bixbyite scandium oxide, Ge diffusing interstitially, charge state +4 by HSE06 → migration barrier (in all three dimensions) 1.80 eV
baddeleyite (zirconia), Al–Ge complex (Al<sub>Zr</sub>–Ge<sub>Zr</sub>) by HSE06 → transition level above valence band (0/-1) 1.03 eV, transition level below conduction band (0/-1) 4.18 eV, transition level above valence band (-1/-3) 3.83 eV, transition level below conduction band (-1/-3) 1.38 eV
CsO<sub>5</sub>SeV(001) surface (P2<sub>1</sub>, no. 4), terminated by O over Se and O by r²SCAN → calculated gap at face 2.95 eV
TbErAg2Se4 (Cmm2, no. 35), v_Se, 4e Wyckoff site, (x, y, z) = (0, 0.3, 0.28) by HSE06 (remark: further charges may be stable; 4f levels left out) → transition level above valence band (+2/0) 0.79 eV, transition level below conduction band (+2/0) 1.04 eV
Hf<sub>0.9</sub>Zr<sub>0.1</sub>Se<sub>3</sub> (P2<sub>1</sub>/m, no. 11), random solid solution by r2SCAN+rVV10 → mean nearest neighbour distances (Hf–Se) 2.76 Å, mean nearest neighbour distances (Zr–Se) 2.78 Å
GaNO<sub>2</sub>Zn<sub>2</sub> (Cmc2<sub>1</sub>, no. 36), N monovacancy (V<sub>N</sub>) by r2SCAN with HSE06 band edges (remark: further charges may be stable) → emission width at 300 K (electron capture at charge +3) 0.54 eV
C<sub>14</sub>H<sub>28</sub>Cu<sub>2</sub>O<sub>20</sub>(010) surface (P-1, no. 2), terminated by H (out of HO) over H, H (out of H<sub>2</sub>O), HO (out of H<sub>2</sub>O), O (out of HO) and H, from the bulk band edges by HSE06 → ionization energy 6.02 eV
Mn3B4 (Immm), (011) surface, ending in half a plane of Mn over Mn and B by r²SCAN → moment within spheres of topmost atoms (Mn) 3.11 μB